Within r²SCAN+rVV10, a full inhibitor layer of trichloro(propyl)silane (bound by Si(nPr)Cl3 + H* → SiC3H7Cl2* + HCl) on SiOCH model surface of methylated a-SiO2 (2.8 Si-CH3/nm², 1.4 OH/nm²) (1.45 nm² cell, 0.7 molecules per nm²) (remark: another form might fill its gaps; one patch of a glass that a learned potential made; the slab may have a lower form; this layer may not form) is found to have a mean d(Si-O) of the bonds to the surface of 1.61 Å, a mean Bader charge summed over the atoms of a molecule's largest adsorbed fragment of 0.85 e and an inhibitor-induced change in the dipole moment of the cell, relative to the uninhibited surface, positive if its positive end points away from the surface of -0.23 e Å.